Relaxed structures from a DFT study of the reaction WCl5* + H* → WCl4* + HCl* on Si-terminated tetragonal WSi2(112) precovered with 7.2 H per nm²

They can include metastable forms and reference structures, such as a clean host or a free molecule. Learned potentials proposed many of the starting structures, and made any amorphous part.

A slab (H9Si60W24), relaxed in rev-vdW-DF2 with the first 48 atoms held:
93
Lattice="12.8777 0 0 -3.2607 9.6582 0 0 0 27.5" pbc="T T F"
Si 3.079 3.092 6
Si 9.518 3.092 6
Si -0.154 6.311 6
Si 6.285 6.311 6
Si 3.051 9.531 6
Si 9.49 9.531 6
Si 5.51 2.3 6.67
Si 11.949 2.3 6.67
Si 2.276 5.519 6.67
Si 8.715 5.519 6.67
Si -0.957 8.739 6.67
Si 5.482 8.739 6.67
W 1.479 1.485 7.322
W 7.918 1.485 7.322
W 4.685 4.705 7.322
W 11.124 4.705 7.322
W 1.451 7.924 7.322
W 7.89 7.924 7.322
Si 3.887 0.671 7.973
Si 10.326 0.671 7.973
Si 0.654 3.89 7.973
Si 7.093 3.89 7.973
Si 3.86 7.109 7.973
Si 10.299 7.109 7.973
Si 3.085 3.098 8.643
Si 9.524 3.098 8.643
Si -0.148 6.317 8.643
Si 6.29 6.317 8.643
Si 3.057 9.537 8.643
Si 9.496 9.537 8.643
W 5.493 2.283 9.294
W 11.932 2.283 9.294
W 2.26 5.503 9.294
W 8.699 5.503 9.294
W -0.973 8.722 9.294
W 5.465 8.722 9.294
Si 1.462 1.468 9.946
Si 7.901 1.468 9.946
Si 4.668 4.688 9.946
Si 11.107 4.688 9.946
Si 1.435 7.907 9.946
Si 7.874 7.907 9.946
Si 3.893 0.676 10.616
Si 10.332 0.676 10.616
Si 0.66 3.896 10.616
Si 7.099 3.896 10.616
Si 3.866 7.115 10.616
Si 10.304 7.115 10.616
W 3.075 3.085 11.3
W 9.52 3.078 11.301
W -0.164 6.306 11.307
W 6.273 6.316 11.289
W 3.044 9.515 11.299
W 9.492 9.522 11.307
Si 8.685 5.533 11.835
Si 5.491 2.297 11.883
Si 11.943 2.29 11.892
Si 2.264 5.513 11.892
Si -0.963 8.739 11.89
Si 5.47 8.729 11.891
Si 7.918 1.44 12.73
Si 1.489 1.461 12.765
Si 4.678 4.681 12.759
Si 11.143 4.66 12.756
Si 1.452 7.898 12.76
Si 7.885 7.906 12.774
W 3.915 0.689 13.245
W 10.341 0.685 13.235
W 0.673 3.903 13.231
W 7.112 3.918 13.169
W 3.87 7.124 13.231
W 10.316 7.137 13.263
Si 3.099 3.04 13.89
Si 9.531 2.981 13.915
Si -0.129 6.252 13.889
Si 6.292 6.266 13.883
Si 3.08 9.458 13.903
Si 9.514 9.482 13.899
Si 8.998 5.271 14.248
Si 5.87 2.141 14.374
Si -0.647 2.11 14.514
Si 2.547 5.322 14.513
Si -0.663 8.545 14.522
Si 5.732 8.559 14.511
H 3.808 0.41 14.975
H 10.278 0.357 14.956
H 0.58 3.631 14.961
H 3.778 6.838 14.958
H 10.345 6.866 15.008
H 12.072 2.127 16.005
H 2.404 5.336 16.006
H -0.798 8.548 16.015
H 5.594 8.558 16.004
